First-principles data

With rev-vdW-DF2, we obtain for the reaction Ru(EtCp)(dmpd)* → Ru(cyclo[C(CH2CH3)CCHCHCH])(dmpd)* + H* on Ru(10-15) (dmpd: 2,4-dimethylpentadienyl) (remark: this method puts whole depositions too far uphill) a reaction energy with each species adsorbed separately of -1.60 eV.